Relaxed structures from a DFT study of interstitial O near the interface of Al2SiO5 on GaN(0001)

They can include metastable forms and reference structures, such as a clean host or a free molecule. Learned potentials proposed many of the starting structures, and made any amorphous part.

A periodic cell (Al30Ga75H4N75O77Si15, charge +2), relaxed in HSE06:
276
Lattice="11.4785 0 0 -0.4415 11.47 0 0.5053 -0.5656 23.5528" pbc="T T T"
N 0.472 1.703 0.005
N 1.037 10.174 0.016
N 9.38 10.888 0.026
N 3.611 0.933 0.089
N 2.693 3.955 0.1
N 8.062 5.572 0.077
O 4.141 9.399 0.05
Ga 8.47 0.743 0.548
Ga 8.915 9.066 0.508
Ga 5.4 1.482 0.606
Ga 10.667 3.014 0.629
Ga 7.559 3.744 0.556
Ga 4.495 4.489 0.627
Ga 1.425 5.295 0.597
Ga 9.863 6.04 0.596
Ga 6.671 6.796 0.613
Ga 3.681 7.492 0.563
Ga 0.628 8.349 0.581
Ga 5.892 9.996 0.645
Ga 2.239 2.202 0.705
Ga 2.763 10.646 0.679
Ga -0.336 11.405 0.667
N 8.474 0.699 2.503
N 7.591 3.747 2.513
N 1.426 5.312 2.543
N 9.82 6.052 2.538
N 3.626 7.587 2.507
N 0.568 8.34 2.518
N 8.91 9.091 2.473
N 5.392 1.451 2.551
N 2.281 2.196 2.621
N 10.684 2.99 2.566
N 4.503 4.505 2.574
N 6.715 6.825 2.553
N 5.841 9.901 2.552
N 2.761 10.625 2.587
N -0.349 11.383 2.586
Ga 6.724 0.208 3.22
Ga 3.633 0.945 3.241
Ga 0.512 1.702 3.243
Ga 8.912 2.482 3.183
Ga 5.833 3.243 3.197
Ga 2.735 4.006 3.203
Ga 11.139 4.781 3.193
Ga 8.045 5.536 3.17
Ga 4.947 6.295 3.182
Ga 1.874 7.074 3.213
Ga 10.259 7.838 3.161
Ga 7.165 8.596 3.191
Ga 4.081 9.35 3.212
Ga 0.985 10.115 3.224
Ga 9.346 10.876 3.172
N 8.921 2.469 5.127
N 5.83 3.237 5.139
N 11.14 4.767 5.134
N 8.043 5.53 5.12
N 4.94 6.298 5.125
N 10.262 7.84 5.114
N 7.159 8.596 5.132
N 4.069 9.351 5.149
N 9.361 10.878 5.123
N 6.718 0.183 5.155
N 3.622 0.934 5.177
N 0.527 1.695 5.18
N 2.733 3.995 5.15
N 1.866 7.069 5.151
N 0.982 10.12 5.161
Ga 11.565 -0.093 5.811
Ga 8.491 0.687 5.782
Ga 5.387 1.46 5.794
Ga 2.296 2.214 5.814
Ga 10.684 2.985 5.779
Ga 7.598 3.744 5.768
Ga 4.5 4.515 5.776
Ga 1.423 5.279 5.788
Ga 9.815 6.049 5.751
Ga 6.706 6.803 5.76
Ga 3.634 7.568 5.803
Ga 0.543 8.342 5.808
Ga 8.927 9.097 5.778
Ga 5.831 9.862 5.797
Ga 2.744 10.617 5.825
N 8.492 0.683 7.726
N 5.375 1.458 7.732
N 10.692 2.976 7.724
N 7.597 3.732 7.715
N 4.492 4.511 7.723
N 1.427 5.277 7.734
N 9.826 6.042 7.696
N 6.697 6.792 7.705
N 3.634 7.56 7.743
N 8.928 9.087 7.725
N 5.82 9.857 7.743
N 11.564 -0.101 7.773
N 2.295 2.203 7.775
N 0.557 8.352 7.761
N 2.739 10.607 7.781
Ga 6.712 0.187 8.335
Ga 11.142 4.759 8.344
Ga 8.049 5.534 8.296
Ga 3.628 0.918 8.402
Ga 0.515 1.693 8.381
Ga 8.932 2.469 8.359
Ga 5.816 3.248 8.354
Ga 2.741 4.002 8.388
Ga 4.938 6.278 8.397
Ga 1.876 7.057 8.39
Ga 10.267 7.821 8.36
Ga 7.156 8.569 8.35
Ga 4.06 9.323 8.431
Ga 9.346 10.863 8.398
Ga 0.981 10.128 8.463
N 8.069 5.539 10.223
N 6.699 0.207 10.261
N 0.497 1.683 10.346
N 8.943 2.479 10.32
N 5.808 3.258 10.3
N 11.156 4.744 10.296
N 1.881 7.05 10.327
N 10.297 7.806 10.304
N 7.149 8.548 10.286
N 3.626 0.906 10.368
N 2.727 3.993 10.359
N 4.931 6.25 10.358
N 4.059 9.29 10.39
N 9.305 10.856 10.364
N 0.974 10.156 10.483
Ga 7.596 3.785 10.83
Ga 9.824 6.028 10.844
Ga 8.434 0.7 10.924
Ga 5.391 1.457 10.905
Ga 2.277 2.191 10.883
Ga 1.417 5.29 10.947
Ga 6.714 6.764 10.883
Ga 5.845 9.86 10.873
Ga 11.478 -0.076 11.016
Ga 10.694 2.993 10.964
Ga 4.488 4.494 11.029
Ga 0.57 8.316 10.958
Ga 8.905 9.026 10.984
Ga 3.629 7.507 11.109
Ga 2.807 10.591 11.116
H 9.058 8.817 12.499
O 6.093 10.198 12.599
O 7.587 3.8 12.681
O 9.79 5.658 12.692
O 6.838 6.384 12.675
O 8.318 1.018 12.807
O 5.44 1.787 12.771
O 2.232 2.028 12.752
O 1.157 5.452 12.848
O 0.929 8.187 12.792
O 11.071 0.333 12.874
O 11.11 3.131 12.881
O 4.141 4.132 12.909
O 3.542 7.056 12.893
O 3.275 10.52 12.908
Al 7.101 2.227 13.359
Al 0.598 1.73 13.507
Al 11.127 4.807 13.484
Al 8.193 5.398 13.487
Al 3.862 2.215 13.579
Al 9.494 0.124 13.832
Al 2.112 6.659 13.765
Si 6.447 10.017 14.112
Si 0.541 8.821 14.229
O 8.137 10.042 14.177
Al 6.338 7.012 14.277
Si 4.246 4.75 14.43
Si 2.85 10.819 14.413
O 1.322 10.205 14.502
O 8.115 6.978 14.62
O 10.492 8.857 14.586
O 3.49 0.92 14.733
O 5.945 8.609 14.695
O 5.51 5.595 14.844
O 8.818 4.463 14.86
Al 8.832 8.55 14.922
O 7.045 2.48 15.018
O 6.412 -0.292 15.095
O 4.088 3.233 15.125
O 2.882 5.438 15.087
O 1.174 7.538 15.109
O 0.789 1.624 15.175
O 11.243 5.228 15.284
O 9.705 0.76 15.379
O 3.523 10.268 15.867
Si 9.808 4.753 16.022
Si 6.677 2.478 16.517
Al 0.181 6.756 16.469
Al 1.107 0.881 16.633
O 8.65 8.843 16.622
Al 5.152 11.005 16.599
Al 3.768 2.262 16.652
O 5.388 1.469 16.849
Al 2.571 4.824 16.84
Al 9.525 1.387 16.9
O 10.04 3.365 16.895
O 1.518 3.45 17.013
O 9.766 6.098 16.972
O 0.766 10.614 17.008
O 2.737 0.988 17.342
O 6.529 3.875 17.266
O 7.843 1.695 17.419
Al 2.65 10.615 17.441
O 1.601 6.187 17.451
O 11.215 8.105 17.502
O 6.52 10.107 17.637
O 3.905 3.872 17.667
Al 11.553 3.208 17.847
O 6.825 6.908 17.82
Si 8.107 9.739 17.798
O 11.237 1.378 17.904
O 4.11 7.1 17.886
O 9.367 -0.294 18.104
Si 0.39 9.42 18.069
Al 8.525 6.806 18.167
O 4.228 10.738 18.208
O 2.008 9.069 18.326
Al 2.51 7.338 18.519
Al 5.439 4.108 18.605
Si 5.498 7.07 18.697
O 8.364 8.623 19.033
Al 10.68 0.132 19.248
Al 7.379 1.777 19.159
Al 5.533 10.235 19.244
O 11.147 4.013 19.315
O 8.812 5.431 19.309
O 11.121 10.145 19.274
O 8.892 2.611 19.638
O 6.044 2.768 19.649
O 5.453 5.636 19.578
O 7.077 0.139 19.678
O 5.493 8.446 19.672
Si 9.583 4.138 19.772
O 2.308 6.923 20.163
O 10.734 1.038 20.826
Al 8.307 8.736 20.82
O 9.662 7.799 21.192
O 5.454 10.391 21.193
O 8.259 10.479 21.187
O 1.751 -0.303 21.273
O 1.424 2.807 21.321
O 3.305 4.83 21.274
O 11.633 5.918 21.296
O 9.9 3.82 21.396
O 0.602 8.548 21.394
O 3.165 9.288 21.421
Si 7.28 -0.211 21.454
O 7.476 1.56 21.483
Al 9.339 2.079 21.509
O 4.543 2.25 21.51
O 6.644 4.232 21.514
Al 5.765 5.735 21.525
Si 2.927 6.377 21.514
O 7.159 6.855 21.461
Si 6.103 2.731 21.594
Al 11.674 4.214 21.605
O 4.45 7.017 21.603
Al 4.854 8.748 21.584
Al 0.879 1.116 21.694
Al 3.138 3.221 21.81
Si 11.059 7.344 21.753
Si 1.681 9.683 21.794
N 7 8.131 22.065
H 4.111 0.398 22.622
H 8.518 5.03 22.614
H 9.864 10.37 22.561
N 2.428 6.529 23.284
N 7.216 -0.322 23.354
N 9.439 1.933 23.406
N 6.288 2.652 23.473
N 11.672 4.2 23.506
N 5.474 5.669 23.531
N 10.842 7.277 23.51
N 7.528 8.062 23.462

A periodic cell (Al30Ga75H4N75O77Si15, charge +1, net moment 1 μB), relaxed in HSE06:
276
Lattice="11.4785 0 0 -0.4415 11.47 0 0.5053 -0.5656 23.5528" pbc="T T T"
N 3.591 0.894 0.032
N 0.45 1.699 0.047
N 10.192 7.862 0.044
N 0.959 10.232 0.033
N 2.708 3.894 0.098
N 8.093 5.542 0.086
N 7.189 8.618 0.054
N 9.351 10.886 0.082
O 2.175 6.726 0.25
Ga 8.43 0.735 0.506
Ga 5.371 1.503 0.511
Ga 10.643 3.012 0.636
Ga 7.556 3.732 0.551
Ga 4.51 4.506 0.597
Ga 9.873 6.019 0.634
Ga 6.743 6.812 0.631
Ga 5.829 9.873 0.571
Ga 2.796 10.547 0.618
Ga 2.248 2.132 0.692
Ga 3.912 7.568 0.71
Ga 0.382 8.529 0.662
Ga 8.872 9.108 0.728
Ga -0.381 11.444 0.723
Ga 1.379 5.012 0.794
N 8.461 0.689 2.484
N 5.388 1.445 2.487
N 7.593 3.74 2.518
N 5.839 9.885 2.535
N 2.288 2.176 2.618
N 10.68 2.981 2.585
N 4.506 4.497 2.566
N 9.831 6.038 2.582
N 6.73 6.806 2.588
N 3.664 7.563 2.613
N 0.558 8.332 2.552
N 8.94 9.101 2.639
N 2.753 10.606 2.568
N -0.357 11.382 2.635
N 1.422 5.243 2.667
Ga 6.711 0.191 3.183
Ga 3.642 0.917 3.214
Ga 8.902 2.465 3.182
Ga 5.835 3.223 3.176
Ga 8.048 5.52 3.196
Ga 4.977 6.262 3.231
Ga 1.888 7.053 3.211
Ga 10.263 7.815 3.243
Ga 7.149 8.594 3.219
Ga 4.088 9.36 3.231
Ga 0.997 10.122 3.248
Ga 9.34 10.9 3.235
Ga 0.52 1.703 3.261
Ga 2.772 3.96 3.252
Ga 11.115 4.751 3.265
N 6.72 0.18 5.138
N 8.924 2.461 5.133
N 5.836 3.226 5.129
N 8.05 5.523 5.146
N 3.631 0.926 5.163
N 0.536 1.695 5.199
N 2.753 3.977 5.186
N 11.136 4.753 5.188
N 4.955 6.28 5.165
N 1.869 7.062 5.158
N 10.27 7.829 5.177
N 7.155 8.592 5.163
N 4.074 9.354 5.17
N 0.987 10.118 5.183
N 9.362 10.89 5.172
Ga 11.57 -0.092 5.836
Ga 8.482 0.689 5.802
Ga 5.393 1.452 5.788
Ga 2.309 2.198 5.831
Ga 10.683 2.969 5.806
Ga 7.6 3.734 5.776
Ga 4.52 4.499 5.802
Ga 1.434 5.271 5.798
Ga 9.814 6.038 5.792
Ga 6.717 6.8 5.788
Ga 3.642 7.564 5.803
Ga 0.559 8.338 5.83
Ga 8.925 9.1 5.802
Ga 5.835 9.867 5.809
Ga 2.752 10.619 5.836
N 8.497 0.687 7.745
N 5.385 1.461 7.729
N 10.697 2.973 7.745
N 7.603 3.732 7.723
N 4.508 4.507 7.741
N 1.438 5.275 7.739
N 9.831 6.039 7.725
N 6.709 6.797 7.728
N 3.646 7.562 7.743
N 8.932 9.093 7.748
N 11.567 -0.097 7.793
N 2.305 2.2 7.788
N 0.57 8.356 7.775
N 5.828 9.867 7.753
N 2.748 10.615 7.79
Ga 8.053 5.531 8.316
Ga 6.718 0.195 8.351
Ga 3.645 0.922 8.415
Ga 0.524 1.693 8.4
Ga 8.936 2.472 8.381
Ga 5.828 3.244 8.372
Ga 2.752 4.003 8.395
Ga 11.153 4.759 8.357
Ga 4.947 6.282 8.405
Ga 1.891 7.056 8.389
Ga 10.276 7.824 8.365
Ga 7.158 8.58 8.37
Ga 4.069 9.326 8.433
Ga 9.35 10.867 8.427
Ga 0.99 10.138 8.472
N 8.076 5.545 10.236
N 6.715 0.225 10.27
N 8.952 2.49 10.335
N 5.821 3.263 10.312
N 11.168 4.755 10.302
N 1.898 7.053 10.315
N 10.311 7.811 10.296
N 7.145 8.567 10.303
N 3.646 0.92 10.375
N 0.508 1.693 10.358
N 2.741 4.005 10.358
N 4.943 6.26 10.357
N 4.069 9.3 10.385
N 9.312 10.856 10.401
N 0.982 10.175 10.477
Ga 5.411 1.465 10.94
Ga 2.293 2.204 10.882
Ga 7.603 3.793 10.859
Ga 1.431 5.301 10.949
Ga 9.833 6.039 10.85
Ga 6.723 6.776 10.89
Ga 0.585 8.326 10.931
Ga 5.847 9.882 10.896
Ga 11.489 -0.063 11.042
Ga 8.444 0.713 10.959
Ga 10.704 3.006 10.973
Ga 4.503 4.506 11.031
Ga 8.914 9.017 11
Ga 3.639 7.519 11.105
Ga 2.815 10.601 11.108
H 9.033 8.64 12.48
O 6.011 10.334 12.607
O 2.251 2.078 12.743
O 7.581 3.829 12.706
O 9.792 5.664 12.691
O 6.853 6.407 12.675
O 0.982 8.214 12.731
O 8.355 1.086 12.823
O 5.47 1.819 12.799
O 1.175 5.464 12.844
O 11.096 0.379 12.891
O 11.116 3.16 12.872
O 4.171 4.16 12.898
O 3.57 7.068 12.881
O 3.302 10.545 12.878
Al 7.128 2.261 13.413
Al 0.624 1.779 13.502
Al 11.139 4.833 13.478
Al 8.198 5.432 13.504
Al 3.88 2.247 13.583
Al 2.158 6.646 13.77
Al 9.518 0.192 13.872
O 8.163 10.097 13.987
Si 6.479 10.078 14.085
Si 0.577 8.834 14.164
Al 6.374 7.054 14.274
Si 4.298 4.773 14.422
Si 2.882 10.84 14.385
O 10.52 8.885 14.462
O 1.367 10.205 14.456
O 8.146 7.047 14.603
O 5.967 8.657 14.625
O 3.478 0.941 14.697
O 5.561 5.622 14.83
Al 8.859 8.642 14.827
O 8.743 4.502 14.897
O 1.176 7.542 15.041
O 7.165 2.399 15.085
O 4.146 3.257 15.11
O 2.94 5.468 15.064
O 6.52 -0.284 15.155
O 0.795 1.726 15.167
O 11.175 5.269 15.245
O 9.727 0.768 15.448
O 3.586 10.309 15.827
Si 9.761 4.784 16.038
Al 0.096 6.78 16.378
O 8.631 9.244 16.397
Al 1.121 0.955 16.609
Si 6.735 2.442 16.576
Al 5.219 11.058 16.636
Al 3.781 2.326 16.663
O 5.394 1.489 16.832
O 10.072 3.422 16.908
Al 2.698 4.948 16.886
O 0.792 10.69 16.889
Al 9.511 1.319 17.008
O 1.63 3.521 16.992
O 9.717 6.144 16.965
O 6.587 3.882 17.226
O 2.755 1.037 17.316
O 1.487 6.194 17.313
O 11.208 8.204 17.324
Al 2.684 10.692 17.365
O 7.823 1.631 17.551
O 3.954 6.657 17.624
O 3.97 3.849 17.681
Al 11.63 3.279 17.787
O 6.736 6.79 17.77
Si 8.163 9.699 17.813
O 6.55 10.123 17.758
O 11.288 1.419 17.906
Si 0.423 9.476 17.916
O 2.057 9.098 18.108
O 9.384 -0.283 18.22
Al 8.455 6.754 18.234
Al 2.454 7.368 18.246
O 4.237 10.808 18.195
Si 5.329 6.913 18.515
Al 5.509 4.073 18.57
O 8.478 8.462 18.811
Al 10.765 0.138 19.247
Al 5.45 10.071 19.215
O 11.272 10.193 19.187
O 11.292 4.098 19.283
O 8.824 5.339 19.294
O 4.98 8.31 19.302
Al 7.512 1.73 19.39
O 9.122 2.568 19.53
O 5.337 5.581 19.536
O 6.171 2.821 19.638
Si 9.715 4.114 19.731
O 2.034 6.965 19.833
O 7.061 0.072 19.954
O 10.679 0.904 20.895
O 5.308 10.043 21.098
Si 2.417 6.406 21.233
O 1.744 -0.346 21.286
O 1.398 2.607 21.312
O 2.275 4.786 21.335
O 9.323 7.353 21.289
O 7.609 1.934 21.358
O 4.58 2.699 21.41
O 10.059 3.826 21.359
O 11.631 6.034 21.363
O 6.307 7.501 21.366
O 2.879 9.002 21.355
O 7.992 9.874 21.357
Al 9.397 2.135 21.518
Si 6.218 2.946 21.502
Al 0.412 4.265 21.531
O 6.703 4.481 21.492
Al 5.658 5.865 21.487
O 4.014 6.666 21.495
Al 4.588 8.435 21.514
O 0.204 8.661 21.475
Si 6.714 10.826 21.483
Al 0.823 1.019 21.741
Al 7.873 8.164 21.709
Al 3.015 3.25 21.801
Si 10.808 7.332 21.826
Si 1.49 9.618 21.803
H 4.042 0.326 22.567
H 8.567 4.987 22.621
H 9.861 10.246 22.618
N 1.958 6.905 22.938
N 7.151 -0.336 23.267
N 9.44 1.93 23.423
N 6.299 2.694 23.419
N 11.695 4.201 23.515
N 5.53 5.695 23.53
N 4.6 8.725 23.507

A periodic cell (Al30Ga75H4N75O77Si15), relaxed in HSE06:
276
Lattice="11.4785 0 0 -0.4415 11.47 0 0.5053 -0.5656 23.5528" pbc="T T T"
N 3.572 0.919 0.052
N 0.456 1.673 0.076
N 2.685 3.964 0.1
N 8.075 5.556 0.098
N 10.297 7.834 0.062
N 7.214 8.627 0.086
N 0.984 10.114 0.056
N 9.375 10.867 0.092
N 1.853 7.08 0.275
Ga 8.447 0.717 0.512
Ga 5.367 1.505 0.513
Ga 10.666 3.014 0.639
Ga 7.561 3.735 0.551
Ga 4.498 4.53 0.592
Ga 9.876 6.015 0.625
Ga 6.706 6.832 0.644
Ga 3.717 7.559 0.646
Ga 5.832 9.861 0.585
Ga 2.792 10.553 0.619
Ga 2.234 2.19 0.702
Ga 1.395 5.229 0.724
Ga 8.937 9.069 0.721
Ga -0.335 11.385 0.719
Ga 0.507 8.395 0.81
N 8.461 0.688 2.494
N 5.386 1.452 2.493
N 7.589 3.743 2.523
N 2.285 2.197 2.628
N 10.677 2.99 2.593
N 4.501 4.507 2.567
N 9.822 6.046 2.591
N 6.719 6.813 2.601
N 3.631 7.569 2.61
N 8.938 9.101 2.646
N 5.83 9.891 2.55
N 2.743 10.618 2.582
N -0.353 11.388 2.643
N 1.418 5.279 2.656
N 0.526 8.362 2.716
Ga 6.707 0.196 3.184
Ga 3.636 0.929 3.21
Ga 8.901 2.47 3.177
Ga 5.826 3.235 3.171
Ga 2.752 3.991 3.231
Ga 11.124 4.766 3.248
Ga 8.042 5.526 3.192
Ga 4.953 6.284 3.212
Ga 7.146 8.602 3.213
Ga 4.073 9.356 3.22
Ga 9.343 10.899 3.231
Ga 0.515 1.711 3.253
Ga 1.874 7.068 3.266
Ga 10.24 7.818 3.286
Ga 0.991 10.145 3.291
N 6.715 0.188 5.144
N 8.918 2.467 5.136
N 5.83 3.235 5.131
N 3.627 0.936 5.168
N 0.531 1.702 5.202
N 2.744 3.989 5.181
N 11.133 4.762 5.187
N 8.043 5.527 5.151
N 4.947 6.29 5.162
N 1.865 7.067 5.209
N 10.251 7.831 5.221
N 7.149 8.6 5.168
N 4.066 9.361 5.174
N 0.984 10.138 5.227
N 9.359 10.894 5.179
Ga 11.562 -0.078 5.846
Ga 8.478 0.695 5.799
Ga 5.388 1.461 5.785
Ga 2.304 2.21 5.822
Ga 10.679 2.979 5.798
Ga 7.593 3.739 5.771
Ga 4.511 4.51 5.791
Ga 1.427 5.273 5.807
Ga 9.807 6.037 5.8
Ga 6.709 6.805 5.78
Ga 3.642 7.572 5.812
Ga 0.548 8.349 5.841
Ga 8.913 9.109 5.813
Ga 5.826 9.873 5.803
Ga 2.753 10.63 5.844
N 8.493 0.692 7.748
N 5.38 1.467 7.731
N 10.692 2.978 7.746
N 7.599 3.736 7.724
N 4.502 4.513 7.739
N 9.825 6.04 7.737
N 6.704 6.802 7.728
N 11.559 -0.088 7.807
N 2.3 2.206 7.788
N 1.432 5.276 7.751
N 3.645 7.568 7.754
N 0.564 8.364 7.792
N 8.924 9.101 7.763
N 5.823 9.873 7.755
N 2.747 10.622 7.801
Ga 6.713 0.201 8.348
Ga 8.046 5.536 8.316
Ga 3.64 0.93 8.414
Ga 0.519 1.702 8.4
Ga 8.931 2.477 8.378
Ga 5.823 3.25 8.367
Ga 2.749 4.007 8.393
Ga 11.148 4.761 8.361
Ga 4.945 6.285 8.404
Ga 1.887 7.061 8.388
Ga 10.269 7.829 8.367
Ga 7.15 8.584 8.369
Ga 4.067 9.332 8.435
Ga 9.343 10.873 8.433
Ga 0.986 10.145 8.474
N 8.071 5.549 10.239
N 6.71 0.229 10.27
N 8.948 2.493 10.336
N 5.818 3.267 10.311
N 11.164 4.756 10.307
N 1.896 7.056 10.316
N 10.305 7.815 10.302
N 7.139 8.569 10.305
N 3.642 0.925 10.378
N 0.504 1.697 10.361
N 2.739 4.008 10.359
N 4.941 6.262 10.36
N 4.066 9.303 10.387
N 9.307 10.859 10.41
N 0.978 10.18 10.484
Ga 9.829 6.042 10.85
Ga 5.406 1.47 10.937
Ga 2.289 2.209 10.883
Ga 7.6 3.797 10.856
Ga 1.429 5.304 10.946
Ga 6.718 6.78 10.893
Ga 0.582 8.328 10.928
Ga 5.842 9.886 10.895
Ga 11.485 -0.059 11.044
Ga 8.438 0.717 10.96
Ga 10.699 3.008 10.974
Ga 4.5 4.509 11.031
Ga 8.906 9.018 11.003
Ga 3.636 7.522 11.104
Ga 2.812 10.604 11.107
H 9.013 8.63 12.482
O 6.016 10.335 12.605
O 2.246 2.087 12.744
O 7.579 3.833 12.703
O 9.793 5.667 12.691
O 6.855 6.412 12.678
O 0.982 8.205 12.726
O 8.352 1.09 12.825
O 5.466 1.821 12.797
O 1.179 5.461 12.842
O 11.092 0.383 12.893
O 11.112 3.161 12.875
O 4.174 4.16 12.898
O 3.57 7.072 12.88
O 3.313 10.536 12.873
Al 7.123 2.265 13.41
Al 0.622 1.781 13.504
Al 11.141 4.834 13.474
Al 8.2 5.434 13.504
Al 3.877 2.247 13.587
Al 2.158 6.645 13.768
Al 9.515 0.197 13.876
O 8.163 10.1 13.982
Si 6.48 10.08 14.084
Si 0.578 8.83 14.157
Al 6.38 7.054 14.282
Si 4.3 4.772 14.421
O 10.519 8.895 14.442
O 1.371 10.2 14.437
Si 2.887 10.834 14.378
O 8.153 7.05 14.604
O 5.971 8.658 14.625
O 3.471 0.934 14.684
O 5.568 5.617 14.827
Al 8.863 8.646 14.823
O 8.744 4.504 14.895
O 1.169 7.539 15.037
O 6.52 -0.28 15.149
O 7.149 2.407 15.079
O 4.136 3.258 15.114
O 2.948 5.476 15.058
O 0.794 1.718 15.169
O 11.183 5.259 15.239
O 9.722 0.769 15.452
O 3.592 10.304 15.818
Si 9.771 4.77 16.033
Al 0.1 6.769 16.385
O 8.648 9.258 16.388
Al 1.114 0.918 16.597
Si 6.723 2.437 16.573
Al 5.228 11.065 16.639
Al 3.754 2.34 16.681
O 5.375 1.493 16.823
O 10.088 3.395 16.875
Al 2.727 4.96 16.891
O 0.804 10.659 16.861
Al 9.509 1.325 17.015
O 1.666 3.518 16.974
O 9.737 6.125 16.967
O 6.593 3.877 17.224
O 2.746 1.023 17.312
O 1.506 6.197 17.298
O 11.211 8.195 17.323
Al 2.695 10.683 17.36
O 7.807 1.614 17.535
O 3.979 6.634 17.591
O 3.982 3.851 17.695
O 6.77 6.775 17.733
O 6.563 10.127 17.745
Al 11.653 3.255 17.756
Si 8.175 9.697 17.809
O 11.301 1.401 17.889
Si 0.434 9.464 17.91
O 2.071 9.088 18.095
O 9.391 -0.286 18.22
Al 8.475 6.737 18.246
Al 2.49 7.367 18.222
O 4.249 10.806 18.189
Si 5.363 6.904 18.482
Al 5.526 4.072 18.578
O 8.491 8.454 18.797
O 11.291 4.047 19.246
O 5.014 8.305 19.24
Al 5.465 10.061 19.209
O 11.294 10.206 19.168
Al 10.768 0.134 19.254
O 8.834 5.315 19.294
Al 7.512 1.728 19.386
O 9.121 2.543 19.492
O 5.376 5.588 19.517
O 6.168 2.815 19.642
Si 9.73 4.086 19.729
O 2.079 6.928 19.795
O 7.072 0.071 19.943
O 10.676 0.882 20.902
O 5.345 10.034 21.083
O 11.443 5.926 21.23
Si 2.533 6.339 21.155
O 1.393 2.577 21.337
O 10.053 3.757 21.348
O 2.307 4.741 21.255
O 2.936 9.078 21.293
O 1.711 -0.401 21.356
O 7.608 1.925 21.361
O 4.579 2.648 21.426
O 9.343 7.401 21.361
O 6.34 7.526 21.373
O 0.215 8.63 21.41
O 8.02 9.903 21.367
Al 9.397 2.097 21.536
Si 6.212 2.932 21.52
Al 0.396 4.25 21.544
O 6.694 4.468 21.499
Al 5.709 5.887 21.509
O 4.083 6.665 21.471
Si 6.73 10.838 21.483
Al 4.596 8.463 21.56
Al 7.898 8.196 21.747
Al 0.82 0.986 21.771
Al 3.014 3.223 21.808
Si 10.861 7.287 21.822
Si 1.509 9.54 21.814
O 1.863 6.929 22.533
H 4.018 0.344 22.587
H 8.558 5.005 22.632
H 9.888 10.223 22.628
N 7.154 -0.331 23.272
N 9.445 1.918 23.44
N 6.295 2.7 23.428
N 11.692 4.191 23.514
N 5.489 5.729 23.541
N 4.613 8.745 23.516
